crystal & space group & system & functional & remark & result \\
\hline
Sc4Ag2CuAl & R-3m & neutral Cu on the Al site (CuAl), 32 atoms/cell & HSE12s & - & electronic DOS in a window of about ±0.4 eV centered on the Fermi energy 0.582 states/eV per atom \\
InGa5Se2S4 & Cm & - & LAK & doubtful: it includes the strain energy of another functional's geometry & formation energy from the elements -0.8 eV atom⁻¹ \\
hexagonal yttrium disilicide & - & Sn replacing Y (SnY), 1-in-8 replacement & r²SCAN+D3(BJ)-ATM & - & electronic DOS in a window of about ±0.4 eV centered on the Fermi energy 0.479 states/eV per atom \\
RuNi2Cu(11-20) surface & R3m & d_slab = 7.7 Å & PBEsol & - & electronic DOS in a window of about ±0.2 eV centered on the Fermi energy 1.490 states/eV per atom; spin polarisation of the electronic states near the Fermi level -26.57 %; largest single-site spin moment (m_max) 0.568 μB \\
HfCuZn & P-6m2 & - & HSE06 & - & theoretical E_gap 0.0 eV \\
Cu2TeSe3 & Cc & - & HSE06 & - & theoretical largest gap near EF 1.422 eV; theoretical electronic gap between occupied and empty levels 1.422 eV \\
Nb2MnRu3 & P4/mmm & - & PBEsol & - & electronic DOS in a window of about ±0.4 eV centered on the Fermi energy 0.772 states/eV per atom; spin polarisation of the electronic states near the Fermi level 12.41 %; largest single-site spin moment (m_max) 3.516 μB \\
CaAu2GaGe & P4/nmm & - & HSE06 & doubtful: it includes the strain energy of another functional's geometry & formation energy from the elements -0.5 eV atom⁻¹ \\
RbCaSb & - & thin (100)-oriented layer, around 11 Å in thickness & HSEsol & - & theoretical smallest valence-to-conduction band gap at the same k-point 1.750 eV \\
Cr2NbMoN4 & P3m1 & - & PBEsol & - & electronic DOS in a window of about ±0.2 eV centered on the Fermi energy 0.489 states/eV per atom; shear modulus (VRH average) 231.0 GPa; VRH Young's modulus 570.9 GPa; stiffness matrix element C11 622.0 GPa; stiffness matrix element C12 198.4 GPa; stiffness matrix element C13 199.8 GPa \\
PbSnSSe & R3m & neutral S self-interstitial (S_i), relative to the pure elements, supercell of 32 atoms & PET-MAD-S 1.6 (machine-learned potential) & - & energy of formation 1.4 eV \\
uranium nitride chloride & P4/nmm & C replacing N (CN), 1-in-8 replacement & HSE06 & - & net spin magnetization integrated over the cell 15 μB; largest single-site spin moment (m_max) 1.902 μB \\
niobium disilicide & P3112 & - & r²SCAN+SOC & - & electronic DOS in a window of about ±0.4 eV centered on the Fermi energy 0.301 states/eV per atom \\
InAl4As2Sb3 & Cm & - & HSE06 & - & separation of the closest pair of atoms 2.477 Å \\
β-gallium(II) sulfide & P63/mmc & Zn replacing S (ZnS), x_Zn = 6.25% & r²SCAN+rVV10 & - & lattice constant a 3.599 Å; cell length c 15.12 Å; average distance from the impurity site to the 3 nearest atoms 2.477 Å; relative change in mean atomic volume -1.505 % \\
GaSiP & Cm & - & PET-OMat-S (machine-learned potential) & - & volume per atom 21 Å^3/atom \\
Cs2NbBr2I4 & I4/mmm & neutral Cs vacancy defect (VCs), relative to the pure elements, supercell of 36 atoms & LDA & doubtful: it includes the strain energy of another functional's geometry & energy of formation 3.5 eV \\
ScHf3Zn8 & P3m1 & neutral C interstitial (C_i), 36 atoms/cell & WC & - & electronic DOS in a window of about ±0.4 eV centered on the Fermi energy 0.745 states/eV per atom \\
Ga3AlN2As2 & P1 & - & PBEsol & doubtful: it relaxed to a cell whose proportions differ from the given one's by over 8% & volume per atom 16 Å^3/atom \\
VGe2O6 & C2/c & (001) surface, 5.2 Å film & PBEsol & - & average nearest-neighbour interatomic distance 1.755 Å; distance between the top and bottom atomic planes of the slab 4.785 Å; separation of the closest pair of atoms 1.673 Å \\
RhCu5 & Cmmm & neutral Rh on the Cu site (RhCu) (site 3 of 3), 36 atoms/cell & r²SCAN+SOC & - & electronic DOS in a window of about ±0.4 eV centered on the Fermi energy 0.590 states/eV per atom \\
Ni5Ga6 & Immm & (001) surface, 17.8 Å film & HSE06 & doubtful: it includes the strain energy of another functional's geometry & surface energy σ 1.3 J m-2 \\
Sr3Si5 & P31m & Ge substituting for Si (8-fold site), 1 in 15 & r2SCAN & - & lattice constant a 7.199 Å; cell length c 4.548 Å; average distance from the impurity site to the 2 nearest atoms 2.441 Å; relative change in mean atomic volume 0.284 % \\
Y2Pd4GaSn3 & C222 & Pt substituting for Pd (site 2 of 3), 1 in 12 & SevenNet-0 (machine-learned potential) & - & energy of substitution -0.1 eV \\